Cu3VTe3Se (space group R3m), electrons; r2SCAN + spin-orbit coupling (remark: The undoped crystal's own electrons and holes change the coefficient by 10 μV/K or more up to 10¹⁹ per cm³ at 600 K and up to 10²⁰ at 900 K, and the second set's often at heavier doping and lower temperature too. Those values, of which some even have their sign reversed, hang on the gap, and on giving electrons and holes the same relaxation time. r2SCAN usually makes a gap too narrow. HSE06 gives these bands a gap of 1.03 eV); Seebeck coefficient (1e+18 cm⁻³ doping, 900 K): 256 uV/K; Seebeck coefficient (1e+19 cm⁻³ doping, 900 K): 67 uV/K; Seebeck coefficient (1e+20 cm⁻³ doping, 900 K): -417 uV/K; Seebeck coefficient (1e+21 cm⁻³ doping, 900 K): -256 uV/K
cuprorivaite (CaCuSi4O10); r2SCAN and HSE06; static dielectric constant ε0: 5.8
Sr3Sn2O7 (space group I4/mmm); r2SCAN; hull distance: 14 meV/atom; cohesive energy of the solid: 5.21 eV per atom; calculated density: 5.96 g/cm3; spin-orbit-corrected formation energy per atom: -2.558 eV per atom
Zn2In2S5 (space group R3m); r2SCAN+rVV10 and r2SCAN (remark: signs depend on the cell's orientation); d15: -6.6 pC/N; d22: -0.6 pC/N; d31: 2.1 pC/N; d33: -13.4 pC/N